First-principles data

rev-vdW-DF2 run on RuCl4 adsorbed on Ru/Si-terminated CsCl-type RuSi(110) precovered with 12.3 H per nm², 0.97 nm² cell (remark: the surface itself rearranges; the layer rearranges into a higher form than its reference, and a lower one may exist) finished: minimum adsorbate–surface Ru–Si distance = 2.30 Å, shortest bond between an Ru atom of the adsorbate and an Ru atom of the surface = 2.90 Å, minimum adsorbate–surface Cl–Ru distance = 2.51 Å, maximum Ru-Cl bond length within the adsorbate = 2.37 Å